rev-vdW-DF2 gives a (100) film of Ca2Pd2Bi (about 8 Å thick (on the ordered crystal's own axes), with Ba for the outermost Ca) a computed band gap of 0.0 eV.
HSE predicts that ordered Hf0.5Zr0.5NbSn [I4mm] has a computed band gap of 0.0 eV.
HSE predicts that a 2D sheet of ordered MoS0.5Te1.5 [C2/m] (1L) has a computed band gap of 1.6 eV.
GGA-PBEsol gives the (010) surface of HfSnSe2Te2 [C2/m] (7.7 Å film) (remark: doubtful: the gap is so narrow that the bands may be crossed or inverted) a computed band gap of 0.1 eV.
HSE gives MoOCl4 [I4] a computed band gap of 2.2 eV.
SG4 predicts that the (100) surface of HgZn4Te5 [Imm2] (8.7 Å film) has a computed band gap of 1.5 eV.
N12-SX predicts that ordered Sr0.8Ca0.2O [I4/m] has a computed band gap of 4.9 eV.
GGA-PBEsol predicts that the (100) surface of Ga6Sn [P4/nbm] (8.6 Å film) has a computed band gap of 0.0 eV.
HSE12 gives the (10-10) Sc3Ga4Ge2 surface [P-62m] (11.9 Å slab) a computed band gap of 0.0 eV.
MS2 gives Ti3Pt3Ge2Si [P-62m] a computed band gap of 0.0 eV.
GGA-PBEsol predicts that K10PdPtAg2O4 [I4/mmm] has a computed band gap of 0.0 eV.
GAM predicts that the (110) surface of B2 RhGa [Pm-3m] (8.5 Å film) has a computed band gap of 0.0 eV.
DFT-LDA predicts that the (10-10) NaN3 surface [R-3m] (6.3 Å slab) has a computed band gap of 2.4 eV.
r²SCAN predicts that the (10-10) Fe7GaAl4 surface [P-3m1] (3.5 Å slab) has a computed band gap of 0.0 eV.
GGA-PBEsol gives the (101) MgLa2P2 surface [P4/mbm] (10.6 Å slab) a computed band gap of 0.0 eV.
HSE gives the (11-20) Sc4Pd2AuIn surface [R-3m] (9.5 Å slab) a computed band gap of 0.0 eV.
vdW-DF-cx gives SrZrO3 [Imma] a computed band gap of 3.5 eV.
HSE predicts that the (11-20) CsRhSe2 surface [P-3m1] (11.6 Å slab) has a computed band gap of 1.2 eV.
HSE gives the (110) surface of ScSeS [P-1] (11.5 Å film) a computed band gap of 2.2 eV.
HSE gives Y7Ni2TeSe [Imm2] a computed band gap of 0.0 eV.
vdW-DF-C09 gives LaIBr [P21/m] a computed band gap of 0.0 eV.
r²SCAN gives the (010) Sc7Rh2Se2 surface [Imm2] (7.0 Å slab) a computed band gap of 0.0 eV.
HSE gives MoAl4 [I4/m] a computed band gap of 0.0 eV.
GGA-PBEsol gives Co3NiGe8 [C2] a computed band gap of 0.0 eV.
r2SCAN+rVV10 gives a slab cut parallel to the (001) plane of GaBr2 (~10 Å thick, outermost Br replaced by I) a computed band gap of 2.9 eV.
r2SCAN0 gives Ga2NP [P1] a computed band gap of 2.0 eV.
r²SCAN predicts that the (100) Al3AsSb2 surface [I-4m2] (6.4 Å slab) has a computed band gap of 0.2 eV.
HISS gives the (110) Ag4Zn5Al surface [P4/mmm] (3.9 Å slab) a computed band gap of 0.0 eV.
HSE predicts that the (010) ordered In0.6Ga0.4As0.8Sb0.2 surface [Cm] (8.5 Å slab) has a computed band gap of 1.6 eV.
r2SCAN+SOC predicts that the (001) surface of Pt2Cu [I4/mmm] (16.7 Å film) has a computed band gap of 0.0 eV.
GGA-PBEsol gives YTiCu5Pd [Pmm2] a computed band gap of 0.0 eV.
HSE predicts that a (10-10) film of Sc6Zr2Ag (about 15 Å thick (on the ordered crystal's own axes)) has a computed band gap of 0.0 eV.